First-principles data

With ωB97M-V/SMD//B3LYP-D4, we obtain for the second transition state in the aqueous cleavage of the Si-H bond of SiH(SiH3)2-H (a cluster model of silicon) by OH⁻ (3 further explicit waters, etchant at 1 mol/L, associative path; at this point: Si-H breaks) a Si-H Wiberg bond order (bond to the leaving group) of 0.10, an intrinsic atomic orbital charge on the central Si of 0.66 e and an intrinsic atomic orbital charge on the leaving H of -0.48 e.
With harmonic transition-state theory on r²SCAN+rVV10//rev-vdW-DF2, we obtain for the dissociation of adsorbed (CH3)3CNH into adsorbed (CH3)3CN and H on Mo/Si-terminated tetragonal MoSi2(110) (remark: the same calculation in rev-vdW-DF2 missed its lab check on barriers) a log10 of the forward rate constant in s⁻¹ (200 °C) of 7.6, a log10 of the forward rate constant in s⁻¹ (300 °C) of 8.6, a log10 of the forward rate constant in s⁻¹ (400 °C) of 9.3 and a log10 of the backward rate constant in s⁻¹ (300 °C, per site at unit coverages) of 0.1.